Simulation summary

formula  space group  system  functional  remark  result
CoNiTe₄  P-3m1  2/2 SL  DFT (PBEsol)  -  density ρ 8.013 g cm⁻³; mean NN distance 2.539 Å; cell parameter a 3.789 Å; c-axis lattice parameter 20.94 Å; average distance from Ni to its 6 nearest neighbors 2.549 Å; average distance from Co to its 6 nearest neighbors 2.531 Å
Cr2Se2Te  -  sheet, two layers, turned 180°, Te over Se  r2SCAN+rVV10  doubtful  IP 5.55 eV